Computed values

Task: estimate the DD-r2SCAN result for tantalum incorporated on the hafnium sublattice (TaHf) in ferroelectric orthorhombic HfO₂ (net spin 0 μB at charge -3 and 1 μB at charge -4) (remark: such values missed their lab check).
Answer: vertical photoionization energy (electron release from charge -4) 2.22 eV and vertical emission energy if radiative (hole capture at charge -4) 4.65 eV